Computed values

Pb2CoLa6 (No. 225); r²SCAN; density: 7.61 g cm⁻³; signed distance to the hull of all other phases (positive above): -6 meV/atom; E_coh: 4.24 eV atom⁻¹; D(EF): 0.59 per eV per atom
Nb2Ge (No. 140); r²SCAN; density: 8.40 g cm⁻³; signed distance to the hull of all other phases (positive above): 85 meV/atom; E_coh: 6.01 eV atom⁻¹; D(EF): 0.62 per eV per atom
Cu2MgSiSeS3 (Cm); r²SCAN; density: 3.80 g cm⁻³; signed distance to the hull of all other phases (positive above): 15 meV/atom; E_coh: 3.99 eV atom⁻¹
silicon monotelluride (No. 36); vdW-DF-cx; density: 4.71 g cm⁻³; signed distance to the hull of all other phases (positive above): 36 meV/atom
BiU2N2 (I4/mmm); r²SCAN; density: 12.12 g cm⁻³; signed distance to the hull of all other phases (positive above): -122 meV/atom; E_coh: 5.97 eV atom⁻¹; D(EF): 0.58 per eV per atom
ZnHf4C2N (No. 166); r²SCAN; density: 12.20 g cm⁻³; signed distance to the hull of all other phases (positive above): 31 meV/atom; D(EF): 0.23 per eV per atom
AlYSe3 (No. 6); r2SCAN+rVV10; density: 4.22 g cm⁻³; signed distance to the hull of all other phases (positive above): 25 meV/atom; E_coh: 4.80 eV atom⁻¹
double perovskite barium zinc tungstate; r2SCAN+U; density: 7.66 g cm⁻³; signed distance to the hull of all other phases (positive above): -17 meV/atom
Mo4Gd2O15 (No. 2); r2SCAN+U; density: 4.88 g cm⁻³; signed distance to the hull of all other phases (positive above): 1 meV/atom
CoCaN (No. 131); r²SCAN; density: 4.20 g cm⁻³; signed distance to the hull of all other phases (positive above): -21 meV/atom; E_coh: 4.58 eV atom⁻¹
pyrite-type rhodium diselenide; r²SCAN; density: 7.83 g cm⁻³; signed distance to the hull of all other phases (positive above): 62 meV/atom; E_coh: 3.95 eV atom⁻¹; D(EF): 0.74 per eV per atom [measured: density = 8.03 g/cm³ (pyrite, powder, experimental density)]
RbPtAg (Aem2); r2SCAN+rVV10; density: 8.51 g cm⁻³; signed distance to the hull of all other phases (positive above): 65 meV/atom; E_coh: 3.42 eV atom⁻¹; D(EF): 0.16 per eV per atom
palladium disulfide (No. 15); r²SCAN; density: 5.13 g cm⁻³; signed distance to the hull of all other phases (positive above): 38 meV/atom; E_coh: 3.64 eV atom⁻¹ [measured: PdS2 (orthorhombic, Pbca): density = 4.71 g/cm³]
CuPdLa2 (No. 38); r²SCAN; density: 7.29 g cm⁻³; signed distance to the hull of all other phases (positive above): 16 meV/atom; E_coh: 4.45 eV atom⁻¹; D(EF): 0.98 per eV per atom
beta-AlPt; r²SCAN; density: 12.79 g cm⁻³; signed distance to the hull of all other phases (positive above): 126 meV/atom; E_coh: 5.62 eV atom⁻¹; D(EF): 0.31 per eV per atom [measured: AlPt (P213): density = 12.8 g/cm³ (X-ray)]
CuPdSbS3 (P212121); r2SCAN+rVV10; density: 5.48 g cm⁻³; signed distance to the hull of all other phases (positive above): -27 meV/atom; E_coh: 3.85 eV atom⁻¹